Simulation summary

Task: estimate the DFT-HSE06 result for P_B defect in a freestanding h-BN monolayer (remark: such sites, shapes and spins missed their lab check).
Answer: net spin moment (charge +1) 1 μB, distance from the P atom to its nearest neighbour, N (charge +1) 1.62 Å, Bader charge of the P atom (charge +1) 2.77 e, net spin moment (charge 0) 0.0 μB, distance from the P atom to its nearest neighbour, N (charge 0) 1.71 Å and Bader charge of the P atom (charge 0) 2.17 e